Compound; Space group; Method; Result
ordered Cd₀.₅Zn₀.₅As₂; F222; r2SCANh; "electronic dielectric constant 12.05; frequency of the lowest Γ-point optical mode 51 cm⁻¹; ω_max(Γ) with LO–TO splitting 269 cm⁻¹"
calcium lutetium oxide CaLu₂O₄; Fd3̄m; r2SCAN0; magnetic moment 0.0 Bohr magnetons per atom